Within HSE06 ΔSCF on r²SCAN+rVV10 geometries, a surface Ga atom (bonded to 4 N; 1.9 Å below the surface's top heavy atom; one of 12 alike) of GaN(0001) surface with 3/4 of the topmost Ga atoms terminated by NH2 and the remaining 1/4 by NH3 (remark: its lab check passed, but had no case like this; the slab has an unscreened polarization field; its calibration, in a metal, may not carry over) is found to have a binding energy E_b of the gallium 2p3/2 level with respect to the vacuum level on a scale anchored to one measured peak of 1120.90 eV.

Within PBEsol ΔSCF on r²SCAN+rVV10 geometries, a surface Ga atom (bonded to 3 O, and to Cl of the adsorbate; 1.9 Å below the adsorbate-free surface's top heavy atom) beside reacted BCl3 (split into BCl2 (on O and Zn) and Cl (on Ga)) on clean amorphous InGaZnO4 (coverage 0.86 per nm²) (remark: its lab check passed, but had no case like this; one small patch, and a learned potential made the glass; its calibration, in a metal, may not carry over; other products may be lower) is found to have a BE(Ga 2p3/2) relative to E_vac of the surface prior to adsorption (single-line experimental calibration) of 1123.07 eV.

Within PBEsol ΔSCF on r²SCAN+rVV10 geometries, a Ga atom (bonded to 3 C, and to O of the surface) of intact adsorbed GaEt3 on α-cristobalite SiO2(101) with 4.9 single silanols per nm² (coverage 0.61 per nm²) (remark: its lab check passed, but had no case like this; its calibration, in a metal, may not carry over) is found to have a BE(Ga 2p3/2) relative to E_vac of the surface prior to adsorption (single-line experimental calibration) of 1121.50 eV.

Within PBEsol ΔSCF on r²SCAN+rVV10 geometries, a surface Ga atom (bonded to 3 As, and to N of the adsorbate; 0.4 Å below the adsorbate-free surface's top heavy atom) beside intact adsorbed pyridine on clean (110) surface of GaAs (coverage 0.74 per nm²) (remark: its lab check passed, but had no case like this; its calibration, in a metal, may not carry over) is found to have a BE(Ga 2p3/2) relative to E_vac of the surface prior to adsorption (single-line experimental calibration) of 1121.73 eV.

Within r²SCAN ΔSCF on r²SCAN+rVV10 geometries, a surface Ga atom (bonded to 4 O; 0.7 Å below the adsorbate-free surface's top heavy atom) beside reacted EtSH (split into C2H5S (on Ga) and H (on O)) on clean β-Ga2O3(010) slab (coverage 0.73 per nm²) (remark: its lab check passed, but had no case like this; the surface is metastable, as it has a lower form; its calibration, in a metal, may not carry over; other products may be lower) is found to have a BE(Ga 2p3/2) relative to E_vac of the surface prior to adsorption (single-line experimental calibration) of 1124.09 eV.